At the r2SCAN level, an O atom (bonded to 2 Ga and 1 Zn at 1.85 to 1.94 Å) (the higher in coupling of 2 such) in amorphous phase of In-Ga-Zn-O with 1:3:2 cation stoichiometry (sample 1, generated by quenching, no defect introduced) (remark: such values missed their lab check; a learned potential made the glass) shows a quadrupole coupling C_Q of ¹⁷O of 5.88 MHz and a field-gradient asymmetry η of 0.19. According to rev-vdW-DF2//r2SCAN+rVV10, the reaction O-H* + Hf(OtBu)4 → O-Hf(OtBu)3* + tBuOH (Hf(OtBu)4 = tetrakis(tert-butoxo)hafnium) at a full inhibitor layer of butylphosphonic acid (bound by BuPO3H2 + OH* → PC4H10O3* + H2O; 3.3 per nm²), less one molecule per cell, on OH-terminated amorphous HfO2 (6.7 OH nm⁻²) (1.19 nm² supercell) (remark: not checked against measurements; a surface atom is drawn up, over an unknown barrier; one patch of a glass that a learned potential made; the separated products may be too high) has a reaction energy (from the separated reactants to the separated products) of 0.41 eV. At the ωB97M-V//ωB97X-D3(BJ) level, gaseous GeI4 (name: germanium tetraiodide) shows a I 5p share of the extra electron's orbital in the relaxed anion of 67 %, a Ge 4s share of the extra electron's orbital in the relaxed anion of 30 % and a root-mean-square radius of the extra electron's orbital in the relaxed anion of 2.9 Å. According to DD-PBE0, interstitial molecular H2 in amorphous In2O3 (mean for sites next to voids, Fermi energy at the conduction band edge, with respect to gaseous H2) (remark: a learned potential made the glass; not checked against measurements) has a formation energy (charge 0, where H2 stays whole) of 0.25 eV. According to ωB97X-D3(BJ), gaseous Ir(CH2CHCH2)(SiH3)2(CO)2 has a dipole moment of 3.60 D. According to harmonic transition-state theory on r2SCAN+rVV10//rev-vdW-DF2, TiNCl3* dissociation to TiNCl2* + Cl* on the TiN(100) surface exposing both N and Ti (remark: the same calculation in rev-vdW-DF2 missed its lab check on barriers) has a log10 of the forward rate constant in s⁻¹ (200 °C) of 5.3, a log10 of the forward rate constant in s⁻¹ (300 °C) of 6.6, a log10 of the forward rate constant in s⁻¹ (400 °C) of 7.5 and a log10 of the backward rate constant in s⁻¹ (300 °C, per site at unit coverages) of 8.6. According to rev-vdW-DF2//r2SCAN+rVV10, the removal of one surface atom as CF2(g) on F-covered diamond(100) at 11.9 F atoms/nm², starting from the clean (2×1) symmetric-dimer surface (1.01 nm² surface cell) (remark: not checked against measurements; an upper bound; r2SCAN+rVV10's magnetism here may be an artefact) has a removal energy (at the easiest site found, with any ligands taken from the surface) of 7.45 eV. According to r2SCAN+rVV10//rev-vdW-DF2, CHCCHO* → HCO* + CHC* on Co(0001) (remark: not checked against measurements) has a reaction energy (each species adsorbed separately) of 0.57 eV. At the a collision-limit estimate on ωB97M(2)//PBE0-D3(BJ) level, the gas-phase reaction Se(OH) → Se + OH (remark: not checked against measurements) shows a log10 of an upper bound on the high-pressure rate constant in s⁻¹ (200 °C) of -15.1, a log10 of an upper bound on the high-pressure rate constant in s⁻¹ (300 °C) of -9.7 and a log10 of an upper bound on the high-pressure rate constant in s⁻¹ (400 °C) of -6.0. At the B3LYP-D4/C-PCM with no outer waters level, aqueous [MoOF4(HF)] (distorted octahedral, singlet) shows a bond length from Mo to F of 1.862 Å, a bond length from Mo to HF of 2.510 Å and a bond length from Mo to oxo of 1.647 Å. At the HSE06 level, an As interstitial (As_i) in GaAs (charge 0, spin 1/2, about Cs symmetry, nucleus: As with 3 Ga at 2.35 to 2.73 Å and 1 As at 2.38 Å, part of the defect and with the most spin) (remark: the isotropic part lacks core polarization; in a test radical the isotropic part was over 25% off the all-electron value) shows a principal ⁷⁵As hyperfine value (smallest in size) of -180 MHz, a principal ⁷⁵As hyperfine value (middle in size) of -183 MHz and a principal ⁷⁵As hyperfine value (largest in size) of 247 MHz. According to DD-r2SCAN, a Si substitutional on Ga (Si_Ga) in ZnGaInO4 (space group P2/m, no. 10) (cation-ordered cell, minimum-energy defect configuration for every charge state) (remark: not checked against measurements) has a lowest principal value of the elastic dipole (positive if it expands the crystal) (charge +1, Fermi level at the valence band top) of -8.3 eV, a middle principal value of the elastic dipole (positive if it expands the crystal) (charge +1, Fermi level at the valence band top) of -4.3 eV and a highest principal value of the elastic dipole (positive if it expands the crystal) (charge +1, Fermi level at the valence band top) of 4.2 eV. According to PBEsol (partly with r2SCAN force constants) + T-matrix and Boltzmann transport, a vacancy on Al's site in wurtzite AlN (space group P63mc) (charge -3, no free-carrier scattering, averaged over directions) (remark: the same calculation in r2SCAN missed its lab check on dopants that give free carriers; the defect's scattering is probably a little low; a lower structure may have been missed; this charge state may not be the stable one; rough, as a distortion around the defect is nearly unstable) has a lattice thermal conductivity at 300 K (1e17 defects/cm³) of 312 W/(m K), a lattice thermal conductivity at 300 K (1e18 defects/cm³) of 304 W/(m K), a lattice thermal conductivity at 300 K (1e19 defects/cm³) of 251 W/(m K), a lattice thermal conductivity at 300 K (1e20 defects/cm³) of 121 W/(m K) and a lattice thermal conductivity at 300 K (1e21 defects/cm³) of 36.3 W/(m K). At the PBEsol level, an isolated Sb atom on pristine W2N(001) (tetragonal, prototype β-Mo2N) (unreacted with the surface) (remark: the same calculation in r2SCAN+rVV10 missed its lab check; the surface is metastable, as it has a lower form) shows a binding energy against the free atom (positive if bound) of 5.25 eV. According to rev-vdW-DF2//r2SCAN+rVV10, the etch step *OH + *OH → *O + H2O(g) (H2O forming from OH and a neighbouring OH; once the site has reacted with 2 HBr) on pristine tetragonal SrTiO3(001) with SrO termination (1.21 nm² surface cell) (remark: not checked against measurements; the product is barely a minimum) has a desorption energy of the gaseous product of 1.02 eV. At the r2SCAN+rVV10 level, ilmenite-structured PbSnO3 (sp. gr. R-3, zero applied stress) (remark: not checked against measurements; the ilmenite-type cell's phonons weren't tested) shows a mean bond length of Pb of 2.274 Å, an effective coordination number of Pb of 3, a mean bond length of Sn of 2.069 Å and an effective coordination number of Sn of 6. According to LDA, perovskite SrTiO3 with 1 Sr replaced by Ba in a supercell of 4 formula units ((111) film at 0% biaxial strain, space group Pm, pseudocubic axes a ≤ b ≤ c, single domain at 0 K and fixed strain) (remark: the same calculation in r2SCAN+rVV10 missed its lab check; for one orientation of the dopants; seems to include a switch that may be irreversible; the cell is polar, so this may be a frozen ferroelectric's response; its symmetry isn't settled; r2SCAN+rVV10 missed a lab check of how strain shifts anatase's soft mode; omits the quantum motion that keeps real SrTiO3 non-polar) has a polarization induced by 1 MV/cm (normal to the film, in the softer sense) of 34.15 μC/cm² and an energy density stored at 1 MV/cm (normal to the film, in the softer sense) of 5.57 J/cm³. At the PBEsol level, hcp Ru asymmetric 64° GB (8 -9 1 12)/(3 2 -5 -18) with interstitial C (stability rank 101 (of 106 sites, from the most stable down) by ML interatomic potential, 0.8 solute atoms per nm² of area) (remark: not checked against measurements) shows a segregation energy from its most stable site in bulk Ru (negative if bound) of 0.83 eV. At the r2SCAN level, an In dangling bond (backed by two P and one O) near the interface of HfO2 on In-terminated InP(001) (0.9 Å into the InP from interface 2, the lower cation-terminated (001) face of InP against HfO2, total charge +1, reaction: In-H + H on an anion → bare In + H2) (remark: one path at one site in one model; the start is hardly a minimum; only H's modes are counted; not checked against measurements) shows a zero-point correction to the forward barrier (with hydrogen) of -0.081 eV, a zero-point correction to the forward barrier (with deuterium) of -0.057 eV, a zero-point correction to the reverse barrier (with hydrogen) of -0.012 eV, a zero-point correction to the reverse barrier (with deuterium) of -0.009 eV, a zero-point correction to the reaction energy (with hydrogen) of -0.069 eV and a zero-point correction to the reaction energy (with deuterium) of -0.049 eV. According to ωB97M-V/SMD//B3LYP-D4, F⁻ attack on Si(OH)3-OH with Si–O bond breaking in aqueous medium (with 3 extra explicit water molecules and 1 M etchant, via an associative route) (remark: this method missed its lab check) has a Gibbs energy barrier at 25 °C (largest rise from the reactants or any minimum reached first) of 75.6 kJ/mol, a log10 of the Eyring rate per bond in s⁻¹ (25 °C, 1 mol/L of etchant) of -0.4 and a log10 of the second-order Eyring rate constant per bond in L mol⁻¹ s⁻¹ (25 °C, dilute limit) of -0.4. According to DD-PBE0 on HSE06 geometries, Pt on Si's site next to interstitial C in diamond cubic Si (space group Fd-3m) (charge +1, spin 1/2, about Cs symmetry, nucleus: Si with 1 C at 1.81 Å and 3 Si at 2.34 to 2.39 Å, 1.81 Å from the atom with the most spin) has a net spin on the atom (in its Voronoi cell) of 0.017 electrons. At the PW6B95-D3(BJ)//ωB97X-D3(BJ) level, the abstraction reaction MoO2F2 + CH3 → MoO2F + CH3F in the gas phase (remark: the same calculation in ωB97M-V missed its lab check on activation energies) shows an activation enthalpy at 298 K (from separated reactants, doublet path) of 84.4 kJ/mol. According to CCSD(T)//ωB97X-D3(BJ), the gas-phase reaction e + HCOOH → HOCH + O⁺ + 2e (parent molecule: formic acid) has a thermochemical threshold energy at 0 K of 20.97 eV. At the ωB97M(2) with measured sublimation enthalpies and rev-vdW-DF2's formation energy of the solid level, the reaction WO2Cl2(g) + 5/3 Si3H8(g) → WSi2(s) + SiCl2(g) + 2 SiO(g) + 20/3 H2(g) (remark: the same calculation in ωB97M-V missed its lab check) shows a reaction enthalpy at 298 K of 1.30 eV. According to PBE0-D3(BJ)//ωB97X-D3(BJ), gaseous HfMe3 (name: trimethylhafnium) (remark: not checked against measurements) has a vertical ionization energy of 6.55 eV, an adiabatic ionization energy of 6.17 eV, a vertical electron affinity of 0.30 eV, an adiabatic electron affinity of 0.38 eV and an anion vertical detachment energy of 0.41 eV. At the ωB97M-V//r2SCAN+rVV10 level, the reaction Al(acac)3* → Al vacancy + Al(acac)3(g) at a top Al atom (originally bonded to 5 F) on surface site with coordination number 5 on α-AlF3(01-12) (1.92 nm² surface cell) (remark: not checked against measurements; a state may be metastable) shows a desorption energy of the etch product of 3.90 eV. According to LDA, In/Nb co-substituted Pca2₁ HfO2 (In on 6.25% of cation sites, Nb on 6.25% of cation sites) (cell and ions relaxed to zero stress, single Hf28In2Nb2O64 SQS cell, single-domain state, 1 along the long axis, 3 along P measured from the fluorite phase) (remark: not checked against measurements) has an elastic constant C44 of 93 GPa, an elastic constant C55 of 96 GPa and an elastic constant C66 of 137 GPa. According to r2SCAN-D4//ωB97X-D3(BJ), the gas-phase ion-pair formation e⁻ + InF3(CO) → InF3⁻ + CO⁺ + e⁻ (remark: not checked against measurements) has a thermochemical threshold energy at 0 K of 11.78 eV. At the G0W0 from r2SCAN + r2SCAN relaxation energies level, a La substitutional on Y (La_Y) in cubic Y2O3 (substitutional site 8a, coordination number 6 with O ligands, mean bond length at the site 2.28 Å) (remark: less sure for a partly filled d or f shell; the carriers may be the host's own; a charge may not be stable; the host's gap may be too narrow; not converged with the cell's size; not checked against measurements) shows a transition level above valence band (0/-1) of 5.77 eV. According to ωB97M-V//ωB97X-D3(BJ), the gas-phase dissociation GeH3(OSiMe3)⁻ → GeH2(OSiMe3)⁻ + H (remark: not checked against measurements; the ion is at best metastable) has a dissociation energy at 0 K of 0.99 eV. At the r2SCAN+rVV10 on rev-vdW-DF2 geometries level, an ordered monolayer of the thiol C6HF5S (R-SH → RS* + ½ H2, R = pentafluorophenyl) on clean Cu(111) (packing density 2.6 molecules/nm², 1 per supercell) (remark: not checked against measurements) shows a work function of the uncoated surface of 4.97 eV. At the r2SCAN+rVV10 level, SiH2I2 adsorbed on the Ir(111)(2×2)-O surface with O in fcc hollows at 1/4 ML (0.98 intact molecules per nm²) (remark: at best metastable, as a reacted form is lower in r2SCAN+rVV10) shows a shortest bond from adsorbate I to surface Ir of 2.65 Å, a shortest bond from adsorbate Si to surface O of 1.81 Å, a largest change in I-Si bond length on adsorption of 0.234 Å and a largest change in Si-H bond length on adsorption of 0.004 Å.